Simulation summary

formula & symmetry & case & method & remark & result \\
\hline
ordered Hf$_{0.5}$Zr$_{0.5}$O$_{2}$ & #7 & N$_{O}$-Mg$_{Hf}$ associate, polar orthorhombic phase, Hf and Zr in alternate (001) planes, charge +2, at a 3-fold site of O, C1 symmetry, local vibrational mode: the highest of 2 & DFT (r2SCAN) & - & KE(defect N)/KE(mode) 0.60; mode kinetic energy fraction on O at 1.35 Å from the defect's N 0.26; mode kinetic energy fraction on O at 1.37 Å from the defect's N 0.14 \\
monoclinic Ga$_{2}$O$_{3}$ & - & Li$_{Ga}$-Ca$_{Ga}$ associate, defect charge 0, S = 1/2, Ga positions (4 × O, d$_{avg}$ = 1.84 Å) and (6 × O, d$_{avg}$ = 2.00 Å), ~C1 point symmetry & PBEsol on HSE06 geometries & - & spin population summed over all Ca atoms 0.00 electrons; spin population summed over all Ga atoms 0.00 electrons; spin population summed over all Li atoms 0.00 electrons; spin population summed over all O atoms 1.00 electrons \\
RhSi & P213 & B20 structure, in shear on (001) along [010], other stresses relaxed & DFT (r2SCAN) & this method missed its lab check & ideal shear strength (ISS) taken as the first peak in true stress 11.6 GPa; theoretical shear strength normalised by the shear modulus 0.113 \\
monoclinic ZrO$_{2}$ & - & O$_{i}$-Nb$_{Zr}$ associate, charge -2, spin 1/2, about C1 symmetry, nucleus: O with 2 Zr at 2.05 to 2.08 Å and 1 Nb at 2.14 Å, 2.14 Å from the atom with the most spin & r2SCAN on HSE06 geometries & - & C$_{Q}$(¹⁷O) 2.38 MHz; site spin magnetisation (Voronoi-cell integration) 0.015 electrons \\
Ge(111) surface with each topmost Ge atom bonded to one H atom & - & etch step (*Ge)GeHF2 → *GeF + GeHF(g) (GeHF leaving), computational cell spanning 1.25 nm² in the surface plane & rev-vdW-DF2//r2SCAN+rVV10 & r2SCAN+rVV10 missed its lab check on barriers; the products lie above the transition state; the saddle covers only part of the step & activation energy E$_{a}$ 1.19 eV; overall activation barrier including desorption (largest uphill energy difference from any state to a later one) 1.71 eV \\
amorphous Si$_{3}$N$_{4}$ surface with 4.3 F/nm² and 4.3 NH/nm² & - & etch step (*N)SiF3 + CHF3(g) → *N(CHF2) + SiF4(g) (CHF3 breaking the last Si-N back bond; once the site has reacted with 2 HF), initial coordination shell of the reacting Si: 3 F at 1.57, 1.58 and 1.58 Å plus 1 N at 1.67 Å, scissile bond 1.67 Å, supercell area 1.16 nm² & transition-state theory on HSE06-D3(BJ)//r2SCAN+rVV10 & r2SCAN+rVV10 missed its lab check on barriers; its edge-sharing tetrahedra may be unusually reactive; one patch of a glass that a learned potential made; one site of one small amorphous model; the surface is metastable, as it has a lower form & log base 10 of the number of barrier crossings per second per open site from the gas at 25 °C and 1 Torr -44.9; log base 10 of the number of barrier crossings per second per open site from the gas at 250 °C and 1 Torr -25.3; log base 10 of the number of barrier crossings per second per open site from the gas at 600 °C and 1 Torr -14.7; log10(k/s⁻¹) for barrier crossing from the adsorbed state at 25 °C -39.2; log10(k/s⁻¹) for barrier crossing from the adsorbed state at 250 °C -17.8; log10(k/s⁻¹) for barrier crossing from the adsorbed state at 600 °C -6.3 \\
rutile SnO2 & P42/mnm & Ga on Sn's site next to Sb on Sn's site, charge +1, spin 1/2, about Cs symmetry, nucleus: Sn with 6 O at 2.05 to 2.09 Å, 4.72 Å from the atom with the most spin, mean of 2 alike & hybrid DFT (HSE06) & the isotropic part lacks core polarization & smallest-magnitude ¹¹⁹Sn A-tensor principal component 16.6 MHz; A(¹¹⁹Sn) principal value (middle in magnitude) 19.8 MHz; largest-magnitude ¹¹⁹Sn A-tensor principal component 19.9 MHz \\
gaseous Fe(O2CH)2 & - & name: bis(formato)iron & CCSD(T)//ωB97X-D3(BJ) & not checked against measurements; spin-contaminated & EA (vertical) 0.36 eV \\
clean (100) facet of MgO & - & ordered monolayer of the phosphonic acid C6H7O3P (R-PO(OH)2 → RPO3H* + H*, R = phenyl, H* on a surface anion), 3.79 molecules/nm², 2 per cell & rev-vdW-DF2 & not checked against measurements; protons moved, so the layer isn't quite the equation's product; the molecules pull a cation off the surface, and may etch it & monolayer formation energy per molecule from the uncoated substrate and the vapor (negative values favorable) -2.82 eV; areal reaction energy ΔE/A (uncoated surface and gas as reference, ΔE < 0 favorable) -10.7 eV/nm² \\
amorphous gallium-zinc oxide (2:1 Ga:Zn) & - & Zn atom (with a share of the trapped electrons; neighbours O at 2.04, 2.05 and 2.07 Å; nearest metal Ga at 2.42 Å; 5.19 Å from the defect) at interstitial H (charge -1; as a hydroxyl; nearest metals Ga at 2.4 Å, Ga at 2.6 Å, Ga at 2.8 Å, Ga at 2.9 Å and Ga at 3.1 Å) & HSE06 ΔSCF on r2SCAN geometries & not checked against measurements; a learned potential made the glass; metals trap two of the electrons; without the cell's charged background, about 0.2 eV higher per unit of positive charge & Zn 2p chemical shift in binding energy, referenced to the average of all Zn sites in the defect-free film -0.32 eV \\
fluorinated anatase TiO2(101), with 5.2 terminal F and 5.2 bridging F per nm², after adsorbing 5.2 HF per nm² & - & removal of one surface atom as TiF4(g), simulation cell with a 1.16 nm² cross-section parallel to the surface & HSE06//r2SCAN+rVV10 & not checked against measurements; a rebuilt layer, which a real surface needn't reach; an upper bound & E$_{rem}$, lowest value among the sites found, any ligands sourced from the surface 3.07 eV \\
the reaction H2O* + O* → 2 OH* on Ni-terminated δ-Ni2Si(100) (axes b < a < c) precovered with 15.3 Si per nm² & - & 1.05 nm² cell & optB88-vdW//rev-vdW-DF2 & the same calculation in rev-vdW-DF2 missed its lab check on clean surfaces' barriers; the top lies below the separated reactants or products & E$_{a}$ of the reverse step, with the products adsorbed apart as the reference 0.15 eV; ΔE$_{a}$,app (covered − clean), with gas-phase reference states -1.54 eV \\
Mo & Im-3m & cleavage through a sheet of As on Mo sites in the (100) plane, 2.52 As per nm² or 1 per 4 primitive cells of the plane, neutral cell, cut between atomic planes 1.58 Å apart & DFT (r2SCAN) & r2SCAN probably overstates the clean faces' magnetism & energy per unit area to pull the two half-crystals rigidly apart by 2.2 Å 5.492 J/m^2; unrelaxed cleavage energy at full separation 6.455 J/m^2 \\
bimolecular gas-phase insertion step SiCl$_{2}$ + B(CH$_{3}$)$_{3}$ → CH$_{3}$B(CH$_{3}$)SiCl$_{2}$CH$_{3}$ & - & - & PW6B95-D3(BJ) on a saddle from the learned potential OrbMol-v2 & not checked against measurements; DFT didn't confirm this saddle & singlet transition-state energy without ZPE relative to the free reactants -22.4 kJ/mol \\
added Y atom in a-Si:H (H content 10 at.%) & - & cell average, taking the minimum-energy configuration from each cell & PBEsol on r2SCAN geometries & not checked against measurements; a learned potential made the glass; charge or spin leaves the guest in some cells & (0/+) donor level above the valence band 0.72 eV \\
single Zr atom on freestanding 1T-TiS$_{2}$ monolayer with two S vacancies at nearest sites on opposite faces & - & - & HSE06+rVV10 on r2SCAN+rVV10 geometries & not checked against measurements; the empty opening is metastable; a trap on the path costs more to leave & penetration barrier through the sheet from the landing site 0.44 eV \\